Formula & Symmetry & observed & Method & Result \\
\hline
Mg2Si & Fm-3m & smallest direct gap = 2.1 eV (fluorite, Γ15 to Γ1 transition, from optical spectra) & sX-LDA & calculated minimum direct band gap 2.008 eV \\
orthorhombic TaNb$_{2}$C$_{3}$ & Immm & - & DFT-PBEsol & lowest zone-center optical phonon frequency (negative if imaginary) 138.7 cm⁻¹; electron-phonon coupling constant λ 0.723; mean free path of electrons at 300 K 4.633 nm \\